{"formula": "lithium orthosilicate", "sg": "Cmcm", "experiment": "Li4SiO4 (P21/m): formation enthalpy = -2.617 eV/atom (single crystal, 298 K)", "xc": "PBE", "ΔEf [eV/atom]": -2.36}
{"formula": "ThSn2S4", "sg": "I-42d", "xc": "r2SCAN+rVV10", "ΔEf [eV/atom]": -1.16}
{"formula": "BiCmBr6", "sg": "P21/m", "xc": "r2SCAN+rVV10", "ΔEf [eV/atom]": -1.43}
{"formula": "K3Fe2O4", "sg": "Fddd", "xc": "r²SCAN", "ΔEf [eV/atom]": -1.58}